Simulation summary

crystal; case; theory; remark; adsorption-induced change in the spin magnetic moment of the ferromagnetic slab [μB per molecule]
clean Co(0001); ordered monolayer of the thiol C11H24OS (R-SH → RS* + ½ H2, R = 11-hydroxyundecyl), Γ = 4.76 molecules nm⁻², 1/cell; BEEF-vdW on rev-vdW-DF2 geometries; "not checked against measurements; uncertain by about 0.2 μB"; -0.5